Computed values

the gas-phase abstraction HfF4 + SiH3 → HfF3 + SiH3F / transition-state theory with Eckart tunneling on PBE0-D3(BJ)//ωB97X-D3(BJ) (remark: not checked against measurements; strong spin-orbit coupling is left out) / log₁₀[k$_∞$(100 °C)/(cm³ molec⁻¹ s⁻¹)]: -17.9 / log₁₀[k$_∞$(200 °C)/(cm³ molec⁻¹ s⁻¹)]: -16.8 / log₁₀[k$_∞$(300 °C)/(cm³ molec⁻¹ s⁻¹)]: -16.1 / log₁₀[k$_∞$(400 °C)/(cm³ molec⁻¹ s⁻¹)]: -15.5
amorphous Ga-Zn-O with Ga:Zn = 1:2, Zn atom (bonded to 4 O; 3.54 Å from the defect) at interstitial H (charge -1; as H on metal; nearest metals Ga at 1.5 Å, Zn at 2.2 Å, Zn at 2.3 Å, Zn at 2.9 Å and Zn at 3.4 Å) / r²SCAN (remark: such values missed their lab check; a learned potential made the glass; usually not the lowest form at this charge) / electric quadrupole interaction constant C_Q(⁶⁷Zn): 22.3 MHz / EFG tensor asymmetry: 0.63
amorphous SiO2 with 4.1 OH per nm², reaction O-H* + Ru(chd)(CO)3 → O-Ru(CO)3(chd·H)* (Ru(chd)(CO)3 = tricarbonyl(1,3-cyclohexadiene)ruthenium) at a full inhibitor layer of (dimethylamino)trimethylsilane (bound by SiMe3(NMe2) + H* → SiC3H9* + C2H7N; 2.8 per nm²), less one molecule per cell,, 1.45 nm² cell / optB88-vdW//r2SCAN+rVV10 (remark: not checked against measurements; one patch of a glass that a learned potential made; the slab has a lower form) / apparent activation energy relative to the separated reactants: 1.06 eV / energy barrier with respect to the adsorbed state: 1.96 eV / TS energy on the inhibited surface relative to that on the uninhibited surface, each at its best site: 1.41 eV / ΔE$_{rxn}$ (separated reactants → adsorbed products): -0.24 eV
monoclinic ZrO$_2$(-111) ALD starting surface with 4.5 bridging hydroxyls (OH) per nm², reaction (O)2Zr(NEtMe)2* + H2O → (O)2Zr(NEtMe)(OH)* + HNEtMe (co-reactant's ligand exchange; following O-H* + Zr(NEtMe)4 → O-Zr(NEtMe)3* + HNEtMe and then O-H* + O-Zr(NEtMe)3* → (O)2Zr(NEtMe)2* + HNEtMe; the grafted Zr is bonded to four O of the surface), 1.33 nm² cell / ωB97M-V//r2SCAN+rVV10 (remark: r2SCAN+rVV10 missed its lab check on barriers; the reference surface relaxed to a lower form) / energy barrier measured from an intermediate: 0.29 eV / TS energy vs. separated reactants: -1.16 eV / reverse activation barrier with an intermediate as starting state: 0.39 eV / overall kinetic barrier for reaction and desorption (largest cumulative climb between any state and a later one): 2.29 eV
gas-phase dissociative ionization e⁻ + GeMeCl3 → GeCl3 + CH3⁺ + 2 e⁻ / PBE0-D3(BJ)//ωB97X-D3(BJ) (remark: not checked against measurements) / thermodynamic threshold (T = 0 K): 13.24 eV
amorphous HfO$_2$ with a surface OH density of 6.7 nm⁻², N atom (bonded to 3 C; one of 2 alike) of intact adsorbed 1,3-dimethylimidazol-2-ylidene, coverage 0.84 per nm² / r2SCAN ΔSCF on r2SCAN+rVV10 geometries (remark: not checked against measurements; one small patch, and a learned potential made the glass) / core-level N 1s binding-energy shift (relative to N bonded to 3 C in gaseous IMe): -0.13 eV / initial-state part of the N 1s shift (relative to N bonded to 3 C in gaseous IMe): 1.01 eV / final-state (screening) part of the N 1s shift (relative to N bonded to 3 C in gaseous IMe): -1.14 eV
the reaction SiH2F* → SiHF* + H* on Ru/Si-terminated CsCl-type RuSi(110) / RPBE//rev-vdW-DF2 / reaction barrier measured from the adsorbed reactant: 0.60 eV
H-terminated Si(100)-(2×1), one H per dimer atom, etch step (*Si)2(*SiH)SiH + HF(g) → (*Si)(*SiH)SiHF + *SiH (HF breaking the Si-Si back bond), 1.18 nm² cell / ωB97M-V//r2SCAN+rVV10 (remark: not checked against measurements) / reactant adsorption energy before reaction (negative means binding): -0.21 eV / reaction energy ΔE$_r$ from the isolated reactants to the product: -0.53 eV
gas-phase dissociative ionization e⁻ + ZnCl2(NCMe) → ZnCl2 + MeCN⁺ + 2 e⁻, NCMe: acetonitrile / ωB97M-V//ωB97X-D3(BJ) (remark: not checked against measurements) / thermodynamic threshold (T = 0 K): 12.47 eV
pristine tungsten (110) substrate, intact adsorbed 1,2,4-triazole, coverage 0.88 per nm² / r2SCAN on r2SCAN+rVV10 geometries / work function Φ of the adsorbate/substrate system: 4.26 eV
the reaction AlH(N(CH3)3)* → AlH* + N(CH3)3* on Al-terminated θ-CuAl2(001) / rev-vdW-DF2 (remark: this method puts whole depositions too far uphill) / surface reaction energy ΔE, each adsorbate in its own cell: -0.05 eV
Ti(CH$_3$)(NH$_3$)Cl$_3$(ads) → Ti(CH$_3$)(NH$_2$)Cl$_3$(ads) + H(ads) on TiN(100) with mixed N/Ti termination / RPBE//rev-vdW-DF2 / reaction barrier measured from the adsorbed reactant: 1.46 eV